DFT results

Within mBJ, ordered Mg₀.₇₅Zn₀.₂₅Se [P4̄3m, cubic] is found to have an onset of the high-absorption region (α ≥ 10/μm) of 4.383 eV, a spectral reflectance at 589 nm of 13.48 %, a refractive index n (λ = 589 nm) of 2.160, a 589 nm extinction coefficient of 0.000, a refractive index n (λ = 193 nm) of 2.863 and a 193 nm extinction coefficient of 1.622.